Calculated properties

formula	system	method	remark	mean bond length of O bound to 3 cations (at the polarization's negative face) [Å]	mean Bader charge of O bound to 3 cations (at the polarization's negative face) [e]	mean bond length of OH bound to 3 cations (at the polarization's negative face) [Å]	mean Bader charge of OH bound to 3 cations (at the polarization's negative face) [e]
free-standing wz-ZnO(0001) (bulk space group P6_3mc, thickness of 10 cation layers)	(2×2) surface cell, OH⁻ on the positive face and H⁺ on the negative face, 2 of each added per 36 Å²	r2SCAN+rVV10	not checked against measurements	1.89	-1.25	2.05	-0.65